Simulation summary

Cu2SiP2Cl2 (space group Fmm2); DFT (PBE) (remark: doubtful); mean electron effective mass: 0.40 m_e
PbZnPAs (space group P3m1, #156); DFT (LDA); shear modulus (Hill average): 25.90 GPa; Young's modulus (Hill average): 68.25 GPa; elastic constant C11: 107.0 GPa; elastic constant C12: 55.00 GPa; elastic constant C13: 27.76 GPa; elastic constant C33: 126.1 GPa
ordered Cd$_{0.5}$Zn$_{0.5}$Se (space group P$\bar{4}$m2, #115); DFT (PBE); elastic constant C33: 67.89 GPa; elastic constant C44: 27.27 GPa; Poisson's ratio (Hill average): 0.325; longitudinal speed of sound in a polycrystal: 3.822 km/s; transverse speed of sound in a polycrystal: 1.948 km/s; elastic Debye temperature: 217.7 K
GaAlN2 (space group R3m), +3% biaxial strain in the (0001) plane; DFT (r2SCAN); hole mass (harmonic mean over directions): 0.605 m_e; energy relative to the unstrained cell: 28.08 meV/atom; mean in-plane stress, positive in tension: 13.21 GPa